Simulation summary

Ti4VMoC3N3 [R3m] was studied in the RPA on the bulk modulus (on r2SCAN's orbitals), where its bulk modulus by the RPA equals 294 GPa. WMoRe4C4 [P-6m2] was studied in the RPA on the bulk modulus (on r2SCAN's orbitals), where its bulk modulus by the RPA equals 395 GPa. YAuZn4 [P-6m2] was studied in the RPA on the bulk modulus (on r2SCAN's orbitals), where its bulk modulus by the RPA equals 93 GPa. Within the RPA on the bulk modulus (on r2SCAN's orbitals), NiRuCuZn3 [Amm2] is found to have a bulk modulus by the RPA of 150 GPa. In experiments on LaP (Fm-3m), the bulk modulus is 67 GPa. rock-salt LaP [Fm-3m] was studied in the RPA on the bulk modulus (on r2SCAN's orbitals), where its bulk modulus by the RPA equals 81 GPa.